LDA gives a thin (010)-oriented layer of TiAl₂ (thickness ~12 Å, Ir replacing the outermost Al atoms) a work function of 4.43 eV. PBE predicts that the (100) facet of orthorhombic TiPtSi₂ (Pmn2₁, No. 31) (4.0 Å thick film) has a work function of 4.56 eV. LDA predicts that the (0001) surface of rhombohedral Sb (R-3m) (7.4 Å film) has a work function of 4.42 eV. Experimentally, Sb (A7, R-3m) has a work function of 4.56 eV (photoelectric). PBE+rVV10L predicts that the (101) facet of tetragonal Ni₂B (I4/mcm, No. 140) (6.4 Å thick film) has a work function of 4.97 eV. PBEsol predicts that sulfur on the bromine site (S_{Br}) in a sheet of MoAsBr (sublattice concentration 1/12) (remark: doubtful) has a work function of 5.85 eV. PBE predicts that the (101) facet of tetragonal YB₂C₂ (P4/mbm, No. 127) (5.8 Å thick film) has a work function of 3.49 eV. LDA predicts that the (10-10) facet of C14 Laves phase TiFe₂ (11.9 Å thick film) has a work function of 4.35 eV. PBE gives the (001) facet of orthorhombic WMo (Imma, No. 74) (17.8 Å thick film) a work function of 4.68 eV. LDA gives the (11-20) facet of hexagonal PbSnSb₂ (P-6m2, No. 187) (10.3 Å thick film) a work function of 4.67 eV. PBE gives the (11-20) surface of MoSiC2 (P3m1) (9.4 Å film) a work function of 4.51 eV. revPBE predicts that the (110) facet of cubic NiSiAs (F-43m, No. 216) (3.9 Å thick film) has a work function of 4.49 eV. r2SCAN predicts that the (100) facet of tetragonal NbNiAl₂ (I-4m2, No. 119) (3.8 Å thick film) has a work function of 3.98 eV.